DFT results

With r²SCAN, we obtain for Ru3Ir7 [No. 12] a density of 19.58 g/cm³, a signed distance to the hull of all other phases (positive above) of 5 meV/atom, a cohesive energy of 6.91 eV per atom and a density of states at the Fermi level of 0.83 per eV per atom. Calculations on L12 NiPt3 [Pm-3m] with r²SCAN yield a density of 18.73 g/cm³, a signed distance to the hull of all other phases (positive above) of 13 meV/atom, a cohesive energy of 5.51 eV per atom and a density of states at the Fermi level of 1.30 per eV per atom. With r²SCAN, we obtain for YMgPd [No. 189] a density of 5.62 g/cm³, a signed distance to the hull of all other phases (positive above) of -18 meV/atom, a cohesive energy of 4.01 eV per atom and a density of states at the Fermi level of 0.82 per eV per atom. With r²SCAN, we obtain for Mg2IrSn [No. 194] a density of 7.79 g/cm³, a signed distance to the hull of all other phases (positive above) of -93 meV/atom, a cohesive energy of 3.90 eV per atom and a density of states at the Fermi level of 0.37 per eV per atom. Calculations on Sc5Te [P4/mmm] with r2SCAN+rVV10 yield a density of 4.10 g/cm³, a signed distance to the hull of all other phases (positive above) of 85 meV/atom, a cohesive energy of 4.32 eV per atom and a density of states at the Fermi level of 0.91 per eV per atom. With r²SCAN, we obtain for Li2Ni2N [No. 123] a density of 4.54 g/cm³, a signed distance to the hull of all other phases (positive above) of 55 meV/atom, a cohesive energy of 3.72 eV per atom and a density of states at the Fermi level of 0.39 per eV per atom. With GGA-PBEsol, we obtain for Hf3Ti2Ge3 [P63/mcm] a density of 10.25 g/cm³, a signed distance to the hull of all other phases (positive above) of -24 meV/atom and a density of states at the Fermi level of 0.44 per eV per atom. With r²SCAN, we obtain for Pb [Fm-3m] a density of 11.03 g/cm³, a signed distance to the hull of all other phases (positive above) of 0 meV/atom, a cohesive energy of 2.81 eV per atom and a density of states at the Fermi level of 0.49 per eV per atom. In experiments on it, the density is 11.34 g/cm³ (at STP) and the cohesive energy is 195.2 kJ/mol, or 2.023 eV per atom. With r²SCAN, we obtain for HfVSi [P4/nmm] a density of 9.00 g/cm³, a signed distance to the hull of all other phases (positive above) of -85 meV/atom, a cohesive energy of 6.02 eV per atom and a density of states at the Fermi level of 0.39 per eV per atom. Calculations on 8H-zinc sulfide [No. 186] with r2SCAN+rVV10 yield a density of 4.18 g/cm³, a signed distance to the hull of all other phases (positive above) of -570 meV/atom and a cohesive energy of 3.35 eV per atom. As measured, ZnS (phase not stated) has a density of 3980 kg/m³ (298 K) and a cohesive energy of 3.18 eV per atom (heats of formation). With r2SCAN+D4, we obtain for Cd2TeCl3 [P21/c] a density of 4.46 g/cm³ and a signed distance to the hull of all other phases (positive above) of 62 meV/atom. Calculations on TiW8 [No. 148] with r²SCAN yield a density of 17.68 g/cm³, a signed distance to the hull of all other phases (positive above) of -2 meV/atom, a cohesive energy of 7.66 eV per atom and a density of states at the Fermi level of 0.40 per eV per atom.